Within r2SCAN, TiW in Fd-3m, cubic is found to have a d ln μ/d ln V of the magnetic moment μ of 9.49 and an incompressibility K of 181 GPa.
HfMn2Ge2 in I4/mmm was studied in r2SCAN, where its d ln μ/d ln V of the magnetic moment μ equals 1.71 and its incompressibility K equals 125 GPa.
CoPt4 in I4/mmm, tetragonal was studied in r2SCAN, where its d ln μ/d ln V of the magnetic moment μ equals 0.61 and its incompressibility K equals 252 GPa.
Cr4AlB6 MAB phase was studied in r2SCAN, where its d ln μ/d ln V of the magnetic moment μ equals 2.68 and its incompressibility K equals 227 GPa.
V3Te4Se2 in C2/m, monoclinic was studied in r2SCAN+rVV10, where its d ln μ/d ln V of the magnetic moment μ equals 0.53 and its incompressibility K equals 31.6 GPa.
Within r2SCAN, Sc3MgAg in Cmcm is found to have a d ln μ/d ln V of the magnetic moment μ of -0.05 and an incompressibility K of 63.1 GPa.
Within r2SCAN, TaCr2B6 in P6/mmm, hexagonal is found to have a d ln μ/d ln V of the magnetic moment μ of 1.70 and an incompressibility K of 247 GPa.
Ti5Rh in P4/mmm, tetragonal was studied in r2SCAN, where its d ln μ/d ln V of the magnetic moment μ equals 2.60 and its incompressibility K equals 127 GPa.
Within r2SCAN, Ti6NiIn2 in P-62m, hexagonal is found to have a d ln μ/d ln V of the magnetic moment μ of 1.83 and an incompressibility K of 110 GPa.
Within r2SCAN, Gd2C3 in I-43d is found to have a d ln μ/d ln V of the magnetic moment μ of 0.09 and an incompressibility K of 117 GPa.
Within r2SCAN, YFeRu in Imma, orthorhombic is found to have a d ln μ/d ln V of the magnetic moment μ of 1.18 and an incompressibility K of 129 GPa.
Within r2SCAN, Bi2MgRuO6 in P21/c is found to have a d ln μ/d ln V of the magnetic moment μ of 0.17 and an incompressibility K of 110 GPa.
HfMn2B2 in I4/mmm, tetragonal was studied in r2SCAN, where its d ln μ/d ln V of the magnetic moment μ equals 2.22 and its incompressibility K equals 177 GPa.
CrFeCoSi in F-43m was studied in r2SCAN, where its d ln μ/d ln V of the magnetic moment μ equals 0.94 and its incompressibility K equals 247 GPa.
Within r2SCAN, V4GaSnC2 in P-6m2 is found to have a d ln μ/d ln V of the magnetic moment μ of 26.4 and an incompressibility K of 164 GPa.
Within r2SCAN, Mn5Ge in Cmmm, orthorhombic is found to have a d ln μ/d ln V of the magnetic moment μ of 0.93 and an incompressibility K of 71.6 GPa.
YCoAg in Cmcm was studied in r2SCAN, where its d ln μ/d ln V of the magnetic moment μ equals 1.38 and its incompressibility K equals 72.4 GPa.
Within r2SCAN+rVV10, NbMoSe4 in P-6m2, hexagonal is found to have a d ln μ/d ln V of the magnetic moment μ of 1.39 and an incompressibility K of 34.6 GPa.
Within r2SCAN, Ta4FeCo in I422, tetragonal is found to have a d ln μ/d ln V of the magnetic moment μ of 3.46 and an incompressibility K of 211 GPa.
Within r2SCAN, Ba2Sr6Ca3 in R-3m, rhombohedral is found to have a d ln μ/d ln V of the magnetic moment μ of 0.25 and an incompressibility K of 12.1 GPa.
Within r2SCAN, NbVZn4 in F-43m, cubic is found to have a d ln μ/d ln V of the magnetic moment μ of 7.01 and an incompressibility K of 117 GPa.
Co2Mn3Cr(PO4)6 in P1, triclinic was studied in r2SCAN+U, where its d ln μ/d ln V of the magnetic moment μ equals 0.24 and its incompressibility K equals 147 GPa.
Within r2SCAN, CaLaMgZn in P4mm, tetragonal is found to have a d ln μ/d ln V of the magnetic moment μ of 1.68 and an incompressibility K of 33.5 GPa.
ScTi2Zn2 in C2/m was studied in r2SCAN, where its d ln μ/d ln V of the magnetic moment μ equals 1.46 and its incompressibility K equals 98.5 GPa.
Y5ScZn4 in Pmmm, orthorhombic was studied in r2SCAN, where its d ln μ/d ln V of the magnetic moment μ equals 0.16 and its incompressibility K equals 59.4 GPa.
Fe2Pd8Sb in C2/m, monoclinic was studied in r2SCAN, where its d ln μ/d ln V of the magnetic moment μ equals 0.25 and its incompressibility K equals 165 GPa.
TiFeAl2 in F-43m was studied in r2SCAN, where its d ln μ/d ln V of the magnetic moment μ equals 4.16 and its incompressibility K equals 110 GPa.
Sc2Co3Pt in R-3m was studied in r2SCAN, where its d ln μ/d ln V of the magnetic moment μ equals 1.04 and its incompressibility K equals 149 GPa.
Within r2SCAN, WNi8 in I4/mmm, tetragonal is found to have a d ln μ/d ln V of the magnetic moment μ of 3.66 and an incompressibility K of 240 GPa.
Within r2SCAN, Cr2MnGa in Imm2, orthorhombic is found to have a d ln μ/d ln V of the magnetic moment μ of 1.08 and an incompressibility K of 86.7 GPa.
Ti2VPd in P4/mmm, tetragonal was studied in r2SCAN, where its d ln μ/d ln V of the magnetic moment μ equals 4.04 and its incompressibility K equals 139 GPa.
La8Co4In in C2/m, monoclinic was studied in r2SCAN, where its d ln μ/d ln V of the magnetic moment μ equals 5.18 and its incompressibility K equals 38.6 GPa.